Calculated properties

Task: estimate the r²SCAN result for an O atom (bonded to 3 In and 1 Zn at 2.02 to 2.30 Å) in a-InGaZnO (In:Ga:Zn = 10:1:1) (quenched sample no. 6, free of defects) (remark: such values missed their lab check; a learned potential made the glass).
Answer: NQCC C_Q for ¹⁷O 2.79 MHz and quadrupolar asymmetry 0.63

Task: estimate the HSE06 on r2SCAN geometries result for an O atom (bonded to 2 In and 2 Zn at 2.02 to 2.23 Å) in a-InGaZnO (In:Ga:Zn = 1:1:4) (quenched sample no. 6, free of defects) (remark: such values missed their lab check; a learned potential made the glass).
Answer: NQCC C_Q for ¹⁷O -3.38 MHz

Q: What does LAK on r2SCAN geometries give for an O atom (bonded to 3 Ga; 2.99 Å from the defect) at interstitial H (charge -1; as a hydroxyl; nearest metals Ga at 2.4 Å, Ga at 2.6 Å, Ga at 2.6 Å, Ga at 2.7 Å and Ga at 2.8 Å) in Ga2O3 in the amorphous state (remark: such values missed their lab check; a learned potential made the glass; metals trap two of the electrons; includes a lasting rearrangement of the glass)?
A: The NQCC C_Q for ¹⁷O is 5.43 MHz.

Q: What does r²SCAN give for an O atom (bonded to 2 In, 1 Ga and 1 Zn; 3.29 Å from the defect) at an O vacancy (charge 0; the missing O was bonded to 2 In, 1 Ga and 1 Zn; nearest metals Ga at 2.2 Å, Zn at 2.2 Å, In at 2.3 Å, In at 2.6 Å and In at 3.0 Å) in amorphous In-Ga-Zn oxide (In:Ga:Zn = 2:1:1) (remark: such values missed their lab check; a learned potential made the glass; includes a lasting rearrangement of the glass)?
A: The NQCC C_Q for ¹⁷O is -2.19 MHz and the quadrupolar asymmetry is 0.59.

Q: What does LAK on r2SCAN geometries give for an O atom (bonded to 1 In and 3 Zn; 3.47 Å from the defect) at interstitial H (charge +1; as a hydroxyl; nearest metals Zn at 2.3 Å, Zn at 2.5 Å, In at 2.7 Å, In at 2.7 Å and In at 2.7 Å) in a-In-Zn-O (cation ratio In:Zn = 1:2) (remark: such values missed their lab check; a learned potential made the glass; the sign means little, as η is near 1)?
A: The NQCC C_Q for ¹⁷O is 2.39 MHz.

Q: What does r²SCAN give for an O atom (bonded to 2 Ga and 1 Zn; 2.86 Å from the defect) at an O vacancy holding one H (charge -1; as H on metal; the missing O was bonded to 1 Ga and 2 Zn; nearest metals Zn at 1.3 Å, Zn at 2.0 Å, Ga at 2.7 Å, Ga at 3.2 Å and Ga at 3.4 Å) in a-Ga-Zn-O (cation ratio Ga:Zn = 1:2) (remark: such values missed their lab check; a learned potential made the glass; metals trap two of the electrons, and in HSE06 such forms are almost never as stable as charge +1)?
A: The NQCC C_Q for ¹⁷O is 5.80 MHz and the quadrupolar asymmetry is 0.53.

Task: estimate the LAK on r2SCAN geometries result for an O atom (neighbours Zn at 2.09 Å (which has 4 O), In at 2.10 Å (7 O), In at 2.13 Å (5 O), In at 2.14 Å (6 O); 3.76 Å from the defect) at interstitial H (charge -1; as H on metal; nearest metals Zn at 1.7 Å, Zn at 1.8 Å, Ga at 3.1 Å, Zn at 3.1 Å and Ga at 3.2 Å) in amorphous In-Ga-Zn oxide (In:Ga:Zn = 3:2:1) (remark: such values missed their lab check; a learned potential made the glass; usually not the lowest form at this charge).
Answer: NQCC C_Q for ¹⁷O 2.51 MHz and quadrupolar asymmetry 0.83

Task: estimate the HSE06 on r2SCAN geometries result for an O atom (bonded to 1 In and 2 Ga; 3.64 Å from the defect) at an O vacancy (charge +2; the missing O was bonded to 4 In; nearest metals In at 2.1 Å, In at 2.2 Å, In at 2.2 Å, In at 2.2 Å and Ga at 3.4 Å) in amorphous In-Ga oxide (In:Ga = 1:1) (remark: such values missed their lab check; a learned potential made the glass).
Answer: NQCC C_Q for ¹⁷O 3.91 MHz

Task: estimate the HSE06 on r2SCAN geometries result for an O atom (bonded to 3 Ga at 1.85 to 1.90 Å) in amorphous Ga-Zn oxide (Ga:Zn = 5:1) (defect-free, quenched sample 5) (remark: such values missed their lab check; a learned potential made the glass).
Answer: NQCC C_Q for ¹⁷O 4.62 MHz

Q: What does LAK on r2SCAN geometries give for an O atom (bonded to 2 In and 2 Ga; 3.83 Å from the defect) at interstitial H (charge +1; as a hydroxyl; nearest metals Ga at 2.4 Å, Ga at 2.6 Å, In at 2.7 Å, Ga at 2.8 Å and Ga at 3.0 Å) in a-InGaZnO (In:Ga:Zn = 2:3:1) (remark: such values missed their lab check; a learned potential made the glass)?
A: The NQCC C_Q for ¹⁷O is 2.65 MHz.

Task: estimate the HSE06 on r2SCAN geometries result for an O atom (bonded to 1 In and 2 Ga; 3.91 Å from the defect) at interstitial H (charge +1; as a hydroxyl; nearest metals Ga at 2.5 Å, Ga at 2.6 Å, Ga at 2.8 Å, Ga at 2.9 Å and In at 3.1 Å) in a-In-Ga-O (cation ratio In:Ga = 1:2) (remark: such values missed their lab check; a learned potential made the glass; includes a lasting rearrangement of the glass).
Answer: NQCC C_Q for ¹⁷O 5.51 MHz

Task: estimate the r²SCAN result for an O atom (bonded to 1 Ga and 2 Zn; 2.79 Å from the defect) at an O vacancy holding two H (charge +2; as one H on metal and a hydroxyl; the missing O was bonded to 1 Ga and 3 Zn; nearest metals Ga at 1.7 Å, Zn at 2.1 Å, Zn at 2.1 Å, Zn at 2.3 Å and Zn at 3.4 Å) in a-Ga-Zn-O (cation ratio Ga:Zn = 1:5) (remark: such values missed their lab check; a learned potential made the glass).
Answer: NQCC C_Q for ¹⁷O 4.77 MHz and quadrupolar asymmetry 0.21

Task: estimate the r²SCAN result for an O atom (bonded to 3 Ga; 2.51 Å from the defect) at an O vacancy holding two H (charge 0; as two H on metals; the missing O was bonded to 1 In and 2 Ga; nearest metals Ga at 1.6 Å, Ga at 2.1 Å, In at 2.4 Å, Ga at 3.2 Å and Ga at 3.6 Å) in amorphous In-Ga oxide (In:Ga = 1:5) (remark: such values missed their lab check; a learned potential made the glass).
Answer: NQCC C_Q for ¹⁷O 4.05 MHz and quadrupolar asymmetry 0.52

Q: What does r²SCAN give for an O atom (bonded to 4 In at 2.09 to 2.42 Å) in a-In-Zn-O (cation ratio In:Zn = 5:1) (quenched sample no. 4, free of defects) (remark: such values missed their lab check; a learned potential made the glass; the sign means little, as η is near 1)?
A: The NQCC C_Q for ¹⁷O is 2.82 MHz and the quadrupolar asymmetry is 0.97.

Task: estimate the r²SCAN result for an O atom (bonded to 2 In, 1 Ga and 1 Zn at 1.89 to 2.22 Å) in a-InGaZnO (In:Ga:Zn = 5:1:3) (quenched sample no. 6, free of defects) (remark: such values missed their lab check; a learned potential made the glass).
Answer: NQCC C_Q for ¹⁷O 3.66 MHz and quadrupolar asymmetry 0.34

Task: estimate the HSE06 on r2SCAN geometries result for an O atom (bonded to 2 Ga and 1 Zn; 3.56 Å from the defect) at interstitial H (charge +1; as a hydroxyl; nearest metals Ga at 2.3 Å, Ga at 2.4 Å, Ga at 2.6 Å, Ga at 3.3 Å and Ga at 3.3 Å) in a-Ga-Zn-O (cation ratio Ga:Zn = 2:1) (remark: such values missed their lab check; a learned potential made the glass).
Answer: NQCC C_Q for ¹⁷O 4.28 MHz

Task: estimate the LAK on r2SCAN geometries result for an O atom (bonded to 3 In; 3.96 Å from the defect) at interstitial H (charge +1; as a hydroxyl; nearest metals In at 2.6 Å, In at 2.6 Å, In at 2.6 Å, In at 2.7 Å and In at 2.8 Å) in In2O3 in the amorphous state (remark: such values missed their lab check; a learned potential made the glass).
Answer: NQCC C_Q for ¹⁷O 4.85 MHz

Task: estimate the HSE06 on r2SCAN geometries result for an O atom (bonded to 1 In and 3 Zn; 3.21 Å from the defect) at an O vacancy (charge 0; the missing O was bonded to 1 In and 3 Zn; nearest metals In at 1.4 Å, Zn at 1.9 Å, Zn at 2.0 Å, Zn at 2.2 Å and Zn at 3.2 Å) in amorphous In-Ga-Zn oxide (In:Ga:Zn = 2:1:3) (remark: such values missed their lab check; a learned potential made the glass).
Answer: NQCC C_Q for ¹⁷O 2.84 MHz

Q: What does LAK on r2SCAN geometries give for an O atom (bonded to 2 In and 1 Ga; 2.93 Å from the defect) at an O vacancy holding one H (charge -1; as H on metal; the missing O was bonded to 2 In and 1 Ga; nearest metals Ga at 1.5 Å, In at 2.0 Å, In at 2.6 Å, In at 3.2 Å and Ga at 3.2 Å) in a-In-Ga-O (cation ratio In:Ga = 2:1) (remark: such values missed their lab check; a learned potential made the glass; it may ionize in a larger cell; metals trap two of the electrons, and in HSE06 such forms are almost never as stable as charge +1)?
A: The NQCC C_Q for ¹⁷O is 5.45 MHz.

Q: What does LAK on r2SCAN geometries give for an O atom (bonded to 1 In, 1 Ga and 1 Zn; 3.43 Å from the defect) at an O vacancy holding one H (charge -1; as H on metal; the missing O was bonded to 2 Ga and 2 Zn; nearest metals Ga at 1.6 Å, Zn at 1.7 Å, Zn at 2.0 Å, Ga at 2.5 Å and Zn at 3.4 Å) in amorphous InGaZnO4 quenched at 3 K/ps (remark: such values missed their lab check; a learned potential made the glass; it may ionize in a larger cell; metals trap two of the electrons, and in HSE06 such forms are almost never as stable as charge +1)?
A: The NQCC C_Q for ¹⁷O is 5.11 MHz.

Task: estimate the HSE06 on r2SCAN geometries result for an O atom (bonded to 2 In and 2 Zn at 1.89 to 2.21 Å) in a-InGaZnO (In:Ga:Zn = 3:1:1) (quenched sample no. 6, free of defects) (remark: such values missed their lab check; a learned potential made the glass).
Answer: NQCC C_Q for ¹⁷O 1.63 MHz

Q: What does LAK on r2SCAN geometries give for an O atom (bonded to 2 In and 1 Ga; 3.68 Å from the defect) at an O vacancy (charge 0; the missing O was bonded to 3 Ga; nearest metals Ga at 1.4 Å, Ga at 1.7 Å, Ga at 2.0 Å, Ga at 3.3 Å and Ga at 3.7 Å) in amorphous In-Ga-Zn oxide (In:Ga:Zn = 1:4:1) (remark: such values missed their lab check; a learned potential made the glass; includes a lasting rearrangement of the glass; the sign means little, as η is near 1)?
A: The NQCC C_Q for ¹⁷O is 3.00 MHz.

Q: What does r²SCAN give for an O atom (bonded to 1 Ga and 2 Zn; to 1 Ga and 3 Zn without the defect; 3.14 Å from the defect) at an O vacancy (charge 0; the missing O was bonded to 1 Ga and 3 Zn; nearest metals Zn at 1.4 Å, Zn at 1.8 Å, Zn at 2.1 Å, Ga at 2.2 Å and Ga at 3.5 Å) in a-Ga-Zn-O (cation ratio Ga:Zn = 1:1) (remark: such values missed their lab check; a learned potential made the glass)?
A: The NQCC C_Q for ¹⁷O is 3.93 MHz and the quadrupolar asymmetry is 0.75.

Task: estimate the r²SCAN result for an O atom (bonded to 2 Ga and 2 Zn at 1.95 to 2.03 Å) in a-InGaZnO (In:Ga:Zn = 1:2:1) (quenched sample no. 8, free of defects) (remark: such values missed their lab check; a learned potential made the glass).
Answer: NQCC C_Q for ¹⁷O -2.31 MHz and quadrupolar asymmetry 0.69

Task: estimate the HSE06 on r2SCAN geometries result for an O atom (bonded to 3 In and 1 Zn at 1.98 to 2.27 Å) in a-In-Zn-O (cation ratio In:Zn = 2:1) (quenched sample no. 6, free of defects) (remark: such values missed their lab check; a learned potential made the glass).
Answer: NQCC C_Q for ¹⁷O -3.21 MHz

Q: What does HSE06 on r2SCAN geometries give for an O atom (bonded to 2 In and 2 Zn; 3.45 Å from the defect) at an O vacancy (charge +2; the missing O was bonded to 2 In and 2 Zn; nearest metals In at 2.2 Å, Zn at 2.5 Å, Zn at 2.5 Å, Zn at 2.9 Å and Zn at 3.2 Å) in a-InGaZnO (In:Ga:Zn = 5:1:6) (remark: such values missed their lab check; a learned potential made the glass; includes a lasting rearrangement of the glass)?
A: The NQCC C_Q for ¹⁷O is 1.83 MHz.

Task: estimate the LAK on r2SCAN geometries result for an O atom (bonded to 1 In, 1 Ga and 1 Zn; 3.67 Å from the defect) at interstitial H (charge +1; as a hydroxyl; nearest metals In at 2.6 Å, Zn at 2.7 Å, In at 2.7 Å, Ga at 2.7 Å and In at 3.0 Å) in a-InGaZnO (In:Ga:Zn = 2:1:2) (remark: such values missed their lab check; a learned potential made the glass).
Answer: NQCC C_Q for ¹⁷O 5.04 MHz

Task: estimate the r²SCAN result for an O atom (bonded to 2 In and 1 Ga; to 3 In and 1 Ga without the defect; 2.90 Å from the defect) at an O vacancy holding one H (charge +1; as H on metal; the missing O was bonded to 3 In; nearest metals In at 2.1 Å, In at 2.2 Å, In at 2.2 Å, In at 3.0 Å and In at 3.5 Å) in a-InGaZnO (In:Ga:Zn = 4:1:1) (remark: such values missed their lab check; a learned potential made the glass; the sign means little, as η is near 1).
Answer: NQCC C_Q for ¹⁷O 3.26 MHz and quadrupolar asymmetry 0.98

Q: What does r²SCAN give for an O atom (bonded to 1 In and 3 Zn; 3.78 Å from the defect) at interstitial H (charge +1; as a hydroxyl; nearest metals Zn at 2.3 Å, Zn at 2.3 Å, Zn at 2.6 Å, Zn at 2.6 Å and Zn at 2.7 Å) in a-In-Zn-O (cation ratio In:Zn = 1:5) (remark: such values missed their lab check; a learned potential made the glass)?
A: The NQCC C_Q for ¹⁷O is 2.03 MHz and the quadrupolar asymmetry is 0.14.

Q: What does HSE06 on r2SCAN geometries give for an O atom (bonded to 4 In at 2.18 to 2.26 Å) in a-In-Ga-O (cation ratio In:Ga = 3:1) (quenched sample no. 5, free of defects) (remark: such values missed their lab check; a learned potential made the glass)?
A: The NQCC C_Q for ¹⁷O is -2.86 MHz.

Q: What does LAK on r2SCAN geometries give for an O atom (bonded to 2 In and 2 Zn; to 2 In and 1 Zn without the defect; 3.44 Å from the defect) at an O vacancy with one H 4.2 Å away (charge +1; as H on metal; the missing O was bonded to 3 In and 1 Zn; the metals nearest to the vacant site are In at 2.0 Å, In at 2.3 Å, In at 2.5 Å, Zn at 2.6 Å and Zn at 2.6 Å) in amorphous In-Zn oxide (In:Zn = 1:1) (remark: such values missed their lab check; a learned potential made the glass)?
A: The NQCC C_Q for ¹⁷O is -2.18 MHz.

Q: What does LAK on r2SCAN geometries give for an O atom (bonded to 2 In and 1 Zn; 3.36 Å from the defect) at an O vacancy holding one H (charge -1; as H on metal; the missing O was bonded to 2 In and 2 Zn; nearest metals Zn at 1.9 Å, In at 2.1 Å, Zn at 2.7 Å, In at 3.0 Å and Ga at 3.2 Å) in amorphous In-Ga-Zn oxide (In:Ga:Zn = 1:1:2) (remark: such values missed their lab check; a learned potential made the glass; metals trap two of the electrons, and in HSE06 such forms are almost never as stable as charge +1)?
A: The NQCC C_Q for ¹⁷O is 4.11 MHz.